We ran r2SCAN+U on monoclinic AlCoTeO6 [C2/c, No. 15] and found that its quadrupole coupling size (Al) is 2.40 MHz, its highest NQR line (Al) is 0.679 MHz, its field gradient Vzz (Te) is 3.33 ×10²¹ V/m² and its field gradient's asymmetry (Te) is 0.02.

When orthorhombic C5H5Br2N [Pca2_1, No. 29] is calculated with r2SCAN+rVV10, the electron mass (along c) is 3.0 m_e, the electron mass (along b) is 18 m_e and the electron mass (along a) is 27 m_e.

When orthorhombic BaSi2O5 [Pnma, No. 62] is calculated with HSE06, the theoretical band gap is 6.60 eV.

We ran r²SCAN on tetragonal Sc5Pd4Sn intermetallic [P4/mmm, No. 123] and found that its states at Fermi level with spin-orbit coupling is 0.64 per eV per atom.

We ran r2SCAN+rVV10 on triclinic C10H9CuN3O6PV [P-1, No. 2] and found that its shear modulus is 8.4 GPa, its Young's modulus is 21.7 GPa, its Poisson ratio is 0.29, its density is 2.22 g/cm³, its hydrostatic bulk modulus is 16.8 GPa and its universal anisotropy index is 2.6.

When NiAs-type IrSb is calculated with HSE06, the theoretical band gap with spin-orbit coupling is 0.00 eV.

When monoclinic CuZn3W4O16 (copper zinc tungsten oxide) [P2, No. 3] is calculated with HSE06, the sizes of the largest moments within atomic spheres (Cu) is 0.80 μB.

We ran r2SCAN+rVV10 on tetragonal GaNbO4 (gallium niobium oxide) [I-4, No. 82] and found that its electron mass (in the ab plane) is 1.3 m_e and its electron mass (along c) is 1.1 m_e.

We ran r²SCAN on Ca2Ir2Ge2C [C2/m] and found that its wavelength (dip in reflectance) is 520 nm and its reflectance (dip in reflectance) is 38 %.

When PbZrO3 [I4/mcm] is calculated with r²SCAN, the field gradient Vzz (Pb) is -15.3 ×10²¹ V/m², the field gradient's asymmetry (Pb) is 0.00, the field gradient Vzz (Zr) is -0.142 ×10²¹ V/m², the field gradient's asymmetry (Zr) is 0.00, the quadrupole coupling size (Zr) is 0.605 MHz and the highest NQR line (Zr) is 0.181 MHz.

We ran r²SCAN on orthorhombic ZrGaAl intermetallic [Pnma, No. 62] and found that its field gradient Vzz (Zr) is -3.33 ×10²¹ V/m², its field gradient's asymmetry (Zr) is 0.51, its quadrupole coupling size (Zr) is 14.2 MHz, its highest NQR line (Zr) is 4.06 MHz, its field gradient Vzz (Ga) is 6.37 ×10²¹ V/m² and its field gradient's asymmetry (Ga) is 0.08.

We ran r2SCAN+U on Ba2Cu2RhF12 [P-1] and found that its mean Bader charge (Ba) is 1.78 e, its mean Bader charge (Cu) is 1.44 e, its mean Bader charge (Rh) is 2.00 e and its mean Bader charge (F) is -0.70 e.